Ti₃Si₄C₇ in R3m, no. 160, +1% biaxial strain in the (10-10) plane / HSE06 / calculated smallest direct gap: 1.966 eV / energy relative to the unstrained cell: 3.117 meV/atom / mean in-plane stress, positive in tension: 4.334 GPa
Sn₂Si in P3̄m1, no. 164 / r2SCAN / calculated band gap: 0.00 eV
AlRu₂Mn in R3̄m, no. 166 / PBEsol / volume: 12.8 Å³/atom
PtIrBa₂O₆ in Fm3̄m, no. 225 / PBEsol+U (remark: not the ground state; doubtful: a missing or small moment may come from starting with too little spin, or none) / net magnetic moment: 0.00 μB/atom
OsAgCsO₄ in I4̄, no. 82 / MACE-MPA-0 (machine-learned potential) / volume: 23.9 Å³/atom
Li2Ge in Cmcm / OFR2 / volume: 15.0 Å³/atom
Al2PBi in Pmc21 / PET-OMAD-S (machine-learned potential) / formation energy: -0.17 eV/atom
K₂FCl in R3̄m, no. 166 / SevenNet-0 (machine-learned potential) / volume: 25.8 Å³/atom
Pb7S5Se2 in R-3m / r2SCAN / lowest optical phonon at the zone centre (negative if imaginary): 20.61 cm⁻¹
BaGeAs in P6̄m2, no. 187 / PET-MAD-S 1.6 (machine-learned potential) / volume: 28.6 Å³/atom
SbSeCl in P3m1 / PET-OMAD-S+D3(BJ) (machine-learned potential) / volume: 26.0 Å³/atom
wurtzite BeO in P63mc, -0.75% uniaxial strain along [0001] / PBEsol / lowest optical phonon at the zone centre (negative if imaginary): 325.7 cm⁻¹ / mean lattice thermal conductivity at 300 K: 376.9 W/(m K) / lattice thermal conductivity across the c axis at 300 K: 375.9 W/(m K) / lattice thermal conductivity along the c axis at 300 K: 379.1 W/(m K) / mean lattice thermal conductivity at 300 K with a single isotope of each element: 384.8 W/(m K); vs experimental value: unstrained BeO (P63mc): thermal conductivity 220 W/(m K); unstrained BeO (bromellite, P63mc): thermal conductivity 370 W/(m K) (in the basal plane); unstrained BeO (wurtzite, P63mc): thermal conductivity 250 W/(m K) (ceramic)
Mg₂S₃O in P2₁, no. 4 / r2SCAN (remark: without LO-TO splitting) / highest zone-center phonon frequency: 630 cm-1
VTi₂Si₂ in P4/mbm, no. 127 / r2SCAN / density: 4.668 g/cm³ / mean distance to the nearest neighbour: 2.453 Å / lattice constant a: 6.446 Å / lattice constant c: 3.473 Å / mean distance from V to its 4 nearest neighbours: 2.530 Å
cadmium silicon diphosphide in Pna2₁, no. 33, on the lattice of ZnSiP2 / HSE06 / lowest optical phonon at the zone centre (negative if imaginary): 48.63 cm⁻¹
Y2ScIn2 in Immm / TM / density of states within about 0.2 eV of the Fermi level: 1.099 states/eV per atom